DD-PBE0 on HSE06 geometries run on monoclinic HfO2 [P21/c], C on O's site next to a vacancy of O, charge -1, spin 1/2, on the O site with 4 Hf at a mean 2.20 Å and the O site with 3 Hf at a mean 2.08 Å, about C1 symmetry, nucleus: Hf with 5 O at 2.06 to 2.30 Å and 1 C at 2.09 Å, 3.43 Å from the atom with the most spin finished: N↑ − N↓ in the atom's Voronoi cell = 0.150 electrons